{"formula": "Ta(NtBu)(NEt2)3 adsorbed on bare Ti(0001)", "case": "associative (non-dissociative) adsorption at 0.64 nm⁻²", "xc": "rev-vdW-DF2", "remark": "at best metastable, as a reacted form is lower in r2SCAN+rVV10", "closest bonding distance of adsorbate Ta to surface Ti [Å]": 2.77}